{"formula": "cubic BN (F-43m) with a 3.12% C fraction on the N sublattice (2.7×10²¹ cm⁻³)", "case": "periodic array of neutral dopants, at the undoped r2SCAN lattice, site symmetry -43m, no spin-orbit coupling", "xc": "DFT (r2SCAN)", "remark": "not checked against measurements; another form is close in energy, and other methods may prefer it", "shift on doping of the lowest level into which the conduction band edge splits [eV]": 0.083, "spectral weight of the lowest level into which the conduction band edge splits [%]": 67, "shift on doping of the second-lowest level into which the conduction band edge splits [eV]": 0.187, "spectral weight of the second-lowest level into which the conduction band edge splits [%]": 33}